| crystal | space group | system | theory | remark | result |
|---|---|---|---|---|---|
| Si3N4 | P63/m | β-Si3N4-type structure, in tension along [10-11], other stresses relaxed | HSE06 on r2SCAN geometries | on a coarse k-mesh that may miss the band edges | energy gap E$_{g}$ at the strain of maximum r2SCAN stress 2.66 eV |
| Σ13 (111) twist grain boundary in diamond-cubic Si | - | - | hybrid DFT (HSE06) | from thin grains and few k-points, so it can be tenths of an eV off | calculated E$_{gap}$ 1.43 eV; highest occupied level relative to the bulk VBM -0.11 eV; lowest unoccupied level relative to the bulk CBM 0.18 eV |
| rhombohedral Al$_{2}$O$_{3}$ | #167 | cleavage fracture on (10-11) planes, corundum-type structure, cut between atomic planes 0.44 Å apart, with O outermost on both sides | DFT (r2SCAN) | on a k-mesh that may miss the band edges | calculated band gap at large rigid separation 1.97 eV |
| hexagonal GaN | #186 | wurtzite structure, under a constant hydrostatic pressure of 4 GPa, in tension along [0001], other stresses relaxed, stress and strain counted from the hydrostatic state | DFT (r2SCAN) | on a k-mesh that may miss the band edges | calculated energy gap E$_{g}$ at tensile strain ε = 0% 2.44 eV; calculated energy gap E$_{g}$ at tensile strain ε = 1% 2.36 eV; calculated energy gap E$_{g}$ at tensile strain ε = 2.5% 2.21 eV; calculated energy gap E$_{g}$ at tensile strain ε = 5% 1.93 eV; calculated energy gap E$_{g}$ at tensile strain ε = 7.5% 1.62 eV; calculated energy gap E$_{g}$ at tensile strain ε = 10% 1.30 eV |
| β-Ga$_{2}$O$_{3}$ (311) twin boundary | - | - | hybrid DFT (HSE06) | from thin grains and few k-points, so it can be tenths of an eV off; a lower structure may exist | calculated E$_{gap}$ 3.88 eV; highest occupied level relative to the bulk VBM 0.07 eV; lowest unoccupied level relative to the bulk CBM -0.23 eV |
| free-standing monolayer 1T-HfS2 | - | - | dielectric-dependent range-separated hybrid r2SCAN | - | calculated VBM–CBM gap 3.05 eV |
| (-111) twin boundary in monoclinic HfO$_{2}$ | - | - | DFT (r2SCAN) | from thin grains and few k-points, so it can be tenths of an eV off; the two grains' band edges are offset, which narrows the gap | calculated E$_{gap}$ 4.59 eV |
| AlN | #186 | ordered alloy with Sc substituting for 1 of 8 Al atoms, wurtzite structure, neutral Al7ScN8 cell of symmetry P3m1, in tension along [0001], other stresses relaxed | HSE06 on r2SCAN geometries | on a coarse k-mesh that may miss the band edges | bandgap between the highest occupied and lowest unoccupied states at the maximum of the r2SCAN stress–strain curve (zero if the guest species contributes free carriers) 3.91 eV |
| free-standing monolayer 1T-PtSe2 | - | - | r2SCAN+rVV10 | - | calculated VBM–CBM gap 1.57 eV |
| cubic Ge | #227 | in compression along [110], other stresses relaxed | HSE06 on r2SCAN geometries | on a coarse k-mesh that may miss the band edges | energy gap E$_{g}$ at the strain of maximum r2SCAN stress 0.00 eV |
| cubic MgO | #225 | cleavage fracture on (311) planes, cut between atomic planes 0.63 Å apart, with O outermost on one side and Mg on the other | DFT (r2SCAN) | may depend on the slab's thickness; on a k-mesh that may miss the band edges | calculated band gap at large rigid separation 0.00 eV |
| GeTe | R3m | polar rhombohedral structure, in tension along [0001], other stresses relaxed | HSE06 on r2SCAN geometries | on a coarse k-mesh that may miss the band edges | energy gap E$_{g}$ at the strain of maximum r2SCAN stress 0.80 eV |
| trigonal SiO$_{2}$ | #152 | α-quartz structure, in shear on (01-11) along [2-1-10], other stresses relaxed | HSE06 on r2SCAN geometries | the indices depend on the axes' setting, which may be turned 180° about c from the usual one; on a coarse k-mesh that may miss the band edges | energy gap E$_{g}$ at the strain of maximum r2SCAN stress 7.00 eV |
| the Σ3 (55-7)/(-1-13)[1-10] asymmetric tilt grain boundary in diamond-cubic C | - | - | DFT (r2SCAN) | from thin grains and few k-points, so it can be tenths of an eV off; a lower structure may exist; may depend on the cell's size | calculated E$_{gap}$ 4.46 eV |
| cubic CeO$_{2}$ | #225 | fluorite-type structure, in shear on (111) along [11-2], other stresses relaxed | DFT (r2SCAN) | on a k-mesh that may miss the band edges | calculated energy gap E$_{g}$ at a shearing strain of 17.5% 1.95 eV |
| cubic CdTe | #216 | in tension along [110], other stresses relaxed | DFT (r2SCAN) | on a coarse k-mesh that may miss the band edges | energy gap E$_{g}$ at the strain of maximum r2SCAN stress 0.77 eV |